Computed values

A hydrogen interstitial (H_i) in PbInBr3 (Cmcm) was studied in the study of a defect (r2SCAN+rVV10, against HSE06's band edges), where its energy of formation of the defect with the Fermi energy at the gap centre, in the growth limit that favours it equals 1.81 eV and its E_f(H_i⁺) at the VBM referenced to H2(g) equals 0.50 eV.

A hydrogen interstitial (H_i) in CsAlS2 (C2/c) was studied in the study of a defect (r2SCAN+rVV10, against HSE06's band edges), where its energy of formation of the defect with the Fermi energy at the gap centre, in the growth limit that favours it equals 2.26 eV.

Within the study of a defect (r2SCAN, against HSE06's band edges), interstitial H in RbGaH2 (Cmcm) is found to have an energy of formation of the defect with the Fermi energy at the gap centre, in the growth limit that favours it of 1.47 eV.

Within the study of a defect (r2SCAN+rVV10, against HSE06's band edges), antimony replacing tellurium (SbTe) in NaYTe2 (R-3m) is found to have an energy of formation of the defect with the Fermi energy at the gap centre, in the growth limit that favours it of 0.81 eV.

Within the study of a defect (r2SCAN, against HSE06's band edges, with one trapped carrier's self-interaction removed), magnesium replacing yttrium (MgY) in Y2HgO4 (P-3m1) is found to have an energy of formation of the defect with the Fermi energy at the gap centre, in the growth limit that favours it of 1.63 eV.

Within the study of a defect (r2SCAN+rVV10, against HSE06's band edges, with one trapped carrier's self-interaction removed), a hydrogen interstitial (H_i) in suredaite (PbSnS3) is found to have an energy of formation of the defect with the Fermi energy at the gap centre, in the growth limit that favours it of 0.82 eV.

A hydrogen interstitial (H_i) in LiAgI2 (I41/amd) was studied in the study of a defect (r2SCAN+rVV10, against HSE06's band edges), where its energy of formation of the defect with the Fermi energy at the gap centre, in the growth limit that favours it equals 2.35 eV and its E_f(H_i⁺) at the VBM referenced to H2(g) equals 1.14 eV.

Within the study of a defect (r2SCAN, against HSE06's band edges, with one trapped carrier's self-interaction removed), Be on B's site in BiBO3 (P21/c) is found to have an energy of formation of the defect with the Fermi energy at the gap centre, in the growth limit that favours it of 0.19 eV.

Within the study of a defect (r2SCAN+rVV10, against HSE06's band edges), sulfur replacing chlorine (SCl) in potassium hexachlorohafnate (I4/m) is found to have an energy of formation of the defect with the Fermi energy at the gap centre, in the growth limit that favours it of 1.26 eV, a peak emission energy Eem of 1.68 eV and a classical capture barrier of 0.50 eV.

Within the study of a defect (r2SCAN, against HSE06's band edges), a hydrogen interstitial (H_i) in sulvanite-type copper tantalum telluride is found to have an energy of formation of the defect with the Fermi energy at the gap centre, in the growth limit that favours it of 1.83 eV.

Within the study of a defect (r2SCAN+rVV10, against HSE06's band edges), a hydrogen interstitial (H_i) in lead iodide (Pnnm) is found to have an energy of formation of the defect with the Fermi energy at the gap centre, in the growth limit that favours it of 1.75 eV.

Within the study of a defect (r2SCAN, against HSE06's band edges, with one trapped carrier's self-interaction removed), Si on B's site in ZnB2O4 (I-4) is found to have an energy of formation of the defect with the Fermi energy at the gap centre, in the growth limit that favours it of 0.58 eV.